formula; space group; observed; theory; remark; result
FeCoNi; I4mm; FeCoNi (Fm-3m): Poisson's ratio 0.35 (polycrystal); SevenNet-0 (machine-learned potential); doubtful: it relaxed to a cell whose proportions differ from the given one's by over 8%; "elastic constant C44 65.66 GPa; Poisson's ratio (Hill average) 0.197"
ordered Hf₀.₅Zr₀.₅S₀.₇₅Se₁.₂₅; P3m1; -; MACE-MPA-0+D3(BJ) (machine-learned potential); -; elastic constant C44 9.29 GPa